DFT results

Hg$_{3}$SnO$_{2}$F$_{6}$ (P-3m1) / r2SCAN+rVV10 / nearest neighbours (Sn–F): 1.97 Å / nearest neighbours (Hg–O): 2.06 Å